| Crystal | Space group | Functional | Cell volume per atom [Å3/atom] |
|---|---|---|---|
| NiMnF4 | P21212 | r2SCAN+U | 12 |